Simulation summary

r²SCAN predicts that interstitial H in amorphous In-Ti oxide (In:Ti = 5:1) (charge -1, with H bonded to In at 1.71 Å, and 2.27 Å from the nearest O) (remark: a learned potential made the glass; this method's wavenumbers just missed their lab check) has a maximum harmonic vibrational wavenumber of H of 1855 cm^-1 and a Q_B(H) of -0.35 e.

r²SCAN gives interstitial H in non-crystalline In-Si oxide of metal ratio In:Si = 14:1 (charge -1, with H bonded to In at 1.94 Å, In at 2.14 Å, In at 2.19 Å, and 2.44 Å from the nearest O) (remark: a learned potential made the glass; this method's wavenumbers just missed their lab check) a maximum harmonic vibrational wavenumber of H of 1327 cm^-1 and a Q_B(H) of -0.49 e.